At the PBEsol ΔSCF on r2SCAN+rVV10 geometries level, a surface Hf atom (bonded to 3 O and 3 F, and to O of the adsorbate; 2.7 Å below the adsorbate-free surface's top heavy atom) beside intact adsorbed acetic acid on amorphous HfO2 bearing 6.7 fluorine atoms per square nanometer (coverage 0.84 per nm²) (remark: its lab check passed, but had no case like this; one small patch, and a learned potential made the glass; the surface is metastable, as it has a lower form; its calibration, in a metal, may not carry over; at best metastable, as a reacted form is lower; a bond of the surface opens; less sure for a transition metal in a compound) shows a BE(Hf 4f7/2) relative to E_vac of the surface prior to adsorption (single-line experimental calibration) of 22.18 eV.